{"formula": "Be2PN3", "sg": "#36", "case": "electrons as charge carriers", "xc": "HSE06 + SOC", "Seebeck coefficient (1e+18 cm⁻³ doping, 900 K) [μV K⁻¹]": -612, "Seebeck coefficient (1e+19 cm⁻³ doping, 900 K) [μV K⁻¹]": -416, "Seebeck coefficient (1e+20 cm⁻³ doping, 900 K) [μV K⁻¹]": -242, "Seebeck coefficient (1e+21 cm⁻³ doping, 900 K) [μV K⁻¹]": -138}
{"formula": "defect chalcopyrite cadmium gallium selenide", "case": "electrons as charge carriers", "xc": "HSE06 + SOC", "Seebeck coefficient (1e+18 cm⁻³ doping, 900 K) [μV K⁻¹]": -417, "Seebeck coefficient (1e+19 cm⁻³ doping, 900 K) [μV K⁻¹]": -226, "Seebeck coefficient (1e+20 cm⁻³ doping, 900 K) [μV K⁻¹]": -84}
{"formula": "potassium aluminum molybdate (KAlMo2O8)", "sg": "#164", "case": "p-type carriers", "xc": "r2SCAN + SOC", "Seebeck coefficient (1e+18 cm⁻³ doping, 900 K) [μV K⁻¹]": 839, "Seebeck coefficient (1e+19 cm⁻³ doping, 900 K) [μV K⁻¹]": 641, "Seebeck coefficient (1e+20 cm⁻³ doping, 900 K) [μV K⁻¹]": 443, "Seebeck coefficient (1e+21 cm⁻³ doping, 900 K) [μV K⁻¹]": 250}
{"formula": "Ca3(AsO4)2", "sg": "R-3m", "case": "electrons", "xc": "r2SCAN + SOC", "Seebeck coefficient (1e+18 cm⁻³ doping, 900 K) [μV K⁻¹]": -535, "Seebeck coefficient (1e+19 cm⁻³ doping, 900 K) [μV K⁻¹]": -338, "Seebeck coefficient (1e+20 cm⁻³ doping, 900 K) [μV K⁻¹]": -157}
{"formula": "CdZn4Te4S", "sg": "#44", "case": "electrons as charge carriers", "xc": "r2SCAN + SOC", "Seebeck coefficient (1e+18 cm⁻³ doping, 900 K) [μV K⁻¹]": -383, "Seebeck coefficient (1e+19 cm⁻³ doping, 900 K) [μV K⁻¹]": -199, "Seebeck coefficient (1e+20 cm⁻³ doping, 900 K) [μV K⁻¹]": -91}
{"formula": "Ba4Se3S", "sg": "R-3m", "case": "holes", "xc": "HSE06 + SOC", "Seebeck coefficient (1e+18 cm⁻³ doping, 900 K) [μV K⁻¹]": 717, "Seebeck coefficient (1e+19 cm⁻³ doping, 900 K) [μV K⁻¹]": 519, "Seebeck coefficient (1e+20 cm⁻³ doping, 900 K) [μV K⁻¹]": 325, "Seebeck coefficient (1e+21 cm⁻³ doping, 900 K) [μV K⁻¹]": 154}
{"formula": "lithium perchlorate (LiClO4)", "sg": "#62", "case": "electrons as charge carriers", "xc": "r2SCAN + SOC", "Seebeck coefficient (1e+18 cm⁻³ doping, 900 K) [μV K⁻¹]": -625, "Seebeck coefficient (1e+19 cm⁻³ doping, 900 K) [μV K⁻¹]": -428, "Seebeck coefficient (1e+20 cm⁻³ doping, 900 K) [μV K⁻¹]": -237, "Seebeck coefficient (1e+21 cm⁻³ doping, 900 K) [μV K⁻¹]": -92}
{"formula": "BaSb2F12", "sg": "P-1", "case": "holes", "xc": "HSE06 + SOC", "remark": "The holes are so heavy that they may hop rather than move in bands, which the calculation assumes", "Seebeck coefficient (1e+18 cm⁻³ doping, 900 K) [μV K⁻¹]": 919, "Seebeck coefficient (1e+19 cm⁻³ doping, 900 K) [μV K⁻¹]": 721, "Seebeck coefficient (1e+20 cm⁻³ doping, 900 K) [μV K⁻¹]": 523, "Seebeck coefficient (1e+21 cm⁻³ doping, 900 K) [μV K⁻¹]": 325}